Computed values

rev-vdW-DF2 gives Si-terminated MnP-type RhSi(011) with one Si atom replaced by Sc at a depth of 2.6 Å (axis convention b < a < c) a height of Sc above the clean surface's top atoms of -2.24 Å, a displacement of Sc from the lattice site of 0.35 Å, a distance from Sc to the nearest Rh of 2.48 Å, a distance from Sc to the nearest Si of 2.89 Å, a Bader charge of Sc of 1.46 e and a largest displacement of a host atom of 0.53 Å. RPBE//r2SCAN+rVV10 predicts that the ligand transfer F* + AlCl(CH3)2 → CH3* + AlFCl(CH3), which hands CH3 to a top Sc atom (originally bonded to 5 F; already with 1 CH3 in place of as many F) on ScF3(100) at its fivefold site (periodic surface cell, 1.62 nm² in area) (remark: not checked against measurements; other bonds change too; the product has a lower form) has a reaction energy (from the separated reactants to the separated products) of 1.67 eV and a desorption energy of the gaseous product of 0.95 eV. r2SCAN+rVV10 gives a W vacancy near the interface of amorphous HfO2 on monolayer WSe2 (3.2 Å into the monolayer WSe2 from interface 1, at a site bonded to 6 Se) (remark: one site in one model; shallow levels aren't counted; the carrier is trapped on other atoms nearby; the defect moves or rebonds away from this site; a broken-symmetry spin state) a stable charge with the Fermi level at the VBM of monolayer WSe2 of 2 e and a stable charge with the Fermi level at the CBM of monolayer WSe2 of -4 e. PBE0-D3(BJ)//ωB97X-D3(BJ) gives the gas-phase reaction SiCl2(OCH3)2 + CH3OH → SiCl(OCH3)3 + HCl a reaction enthalpy at 298 K of -16.5 kJ/mol.